Computed values

[scattering in proportion to the density of states in r²SCAN with spin-orbit coupling] C₅MoTi₄ (space group P6₃/mmc, #194), temperature: 300: undoped Seebeck coefficient at 300 K (scattering rate proportional to the DOS) = 23 μV K⁻¹
[scattering in proportion to the density of states in r²SCAN with spin-orbit coupling] GeHfTe₃ (space group Pnma, #62), temperature: 300: undoped Seebeck coefficient at 300 K (scattering rate proportional to the DOS) = 24 μV K⁻¹